First-principles data

Within HSE06, the Ge_Al-C_O complex in alpha-Al2O3 (charge +1, spin 1, about C1 symmetry, nucleus: Al with 5 O at 1.84 to 1.97 Å and 1 C at 1.98 Å, 1.98 Å from the atom with the most spin) (remark: the isotropic part lacks core polarization) is found to have an a_iso(²⁷Al) of 17.5 MHz and a ²⁷Al anisotropic hyperfine constant b (A∥ = a + 2b) of 5.18 MHz.

Within r2SCAN on HSE06 geometries, Zn on Al's site in wurtzite AlN in P63mc (charge +1, spin 1, about Cs symmetry, nucleus: Al with 4 N at 1.87 to 1.91 Å, 1.91 Å from the atom with the most spin, mean of 3 alike) (remark: the isotropic part lacks core polarization) is found to have an a_iso(²⁷Al) of -10.1 MHz and a ²⁷Al anisotropic hyperfine constant b (A∥ = a + 2b) of 0.48 MHz.